{"formula": "Ca2CuO3 (dicalcium cuprate)", "sg": "Immm", "case": "-3% uniaxial strain along [100]", "xc": "optB88-vdW", "lowest optical phonon at the zone centre (negative if imaginary) [cm⁻¹]": 153.7}
{"formula": "Al4P3As", "sg": "R-3m", "xc": "LDA", "lowest optical phonon at the zone centre (negative if imaginary) [cm⁻¹]": 90.72}
{"formula": "RhSn2", "sg": "I4/mcm", "case": "+3% biaxial strain in the (110) plane", "xc": "MACE-MPA-0 (machine-learned potential)", "lowest optical phonon at the zone centre (negative if imaginary) [cm⁻¹]": 73.26}
{"formula": "HfTi2GaB", "sg": "P4/mmm", "xc": "PBEsol", "lowest optical phonon at the zone centre (negative if imaginary) [cm⁻¹]": 106.7}